DFT results

| crystal | space group | case | method | remark | volume [Å³ per atom] |
|---|---|---|---|---|---|
| NbMo3S8 | P-6m2 | -1.5% biaxial strain in the (0001) plane | GFN1-xTB (tight binding) | doubtful: it relaxed to a cell whose proportions differ from the given one's by over 8% | 17 |